Calculated properties

1. CoSi₂(111) without adsorbates, its outer trilayer consisting of one Co plane between two Si planes, surface Co atom (bonded to 6 Si, and to C of the adsorbate; 0.5 Å below the adsorbate-free surface's top heavy atom) beside reacted CF2 (split into CF (on Co and Si) and F (on Si)), adsorption density 0.91 nm⁻²: r²SCAN on r²SCAN+rVV10 geometries (remark: other products may be lower) net Bader charge of the cobalt atom in the ground state -0.60 e, Bader charge of Co with the core hole (hole charge included) -0.42 e
2. Co(0001) (clean surface), surface Co atom (bonded to 9 Co, and to Cl of the adsorbate; 0.1 Å above the adsorbate-free surface's top heavy atom; one of 5 alike) beside reacted SiCl4 (split into Cl2Si (on Co) and 2 × Cl (on Co)), adsorption density 1.19 nm⁻²: r²SCAN on r²SCAN+rVV10 geometries (remark: other products may be lower) net Bader charge of the cobalt atom in the ground state 0.13 e, Bader charge of Co with the core hole (hole charge included) 0.01 e, ground-state μ_spin(Co) 1.84 μ_B, local spin moment of Co in the presence of the core hole 0.51 μ_B, highest minus lowest initial-state Co 2p3/2 core-level shift (CLS) among like atoms 0.09 eV